Calculated properties

We ran r²SCAN on tetragonal Al4 Co1 Rh5 [P4/mmm] and found that its c13 is 164.6 GPa, its c33 is 259.7 GPa, its c44 is 124.7 GPa, its largest local magnetic moment (spin contribution) is 2.287 μ_B, its Hill-averaged Poisson ratio is 0.289 and its longitudinal wave velocity of the polycrystalline aggregate is 6.348 km s⁻¹.

When the (10-10) face of hexagonal Bi2 Co1 In6 [P-62m] (6.9 Å thick film) is calculated with r²SCAN, the avg. NN distance rNN is 2.812 angstrom, the film thickness measured between the outermost atomic centers is 4.637 angstrom and the shortest interatomic distance d_min is 2.699 angstrom.